Simulation summary

Compound	Symmetry	Method	Volume [Å³/atom]
NH4MnF3	P-43m	r2SCAN+rVV10	8.2
LaMgAgP2	#156	r2SCAN+rVV10	21.9